Calculated properties

Mn3Al2Si (Cmmm); LDA (VWN); calculated Eg: 0.00 eV
beta-CuCNS (R3m, No. 160), -3% biaxial strain in the (10-10) plane; WC; E(ε) − E(0): 12.86 meV/atom; direction-averaged in-plane stress σip (positive for tension): -3.990 GPa
Au8Ag (I4/mmm); PET-OMAD-S (machine-learned potential); Voigt–Reuss–Hill shear modulus: 22.12 GPa; polycrystalline Young's modulus (Hill): 63.30 GPa; elastic modulus C11: 189.7 GPa; elastic modulus C12: 128.4 GPa; elastic modulus C13: 142.0 GPa; elastic modulus C33: 172.7 GPa
Al6N3As2Bi (Cm, No. 8); r²SCAN; calculated Eg: 0.00 eV